formula; symmetry; system; functional; remark; substitutional energy [eV]
hexagonal Hg3Li; P63/mmc, No. 194; substitutional Cu impurity at the Li site, +1.2% (0001) epitaxial strain, dopant fraction 1/6; DFT-r2SCAN; doubtful: it includes the strain energy of another functional's geometry; 1.7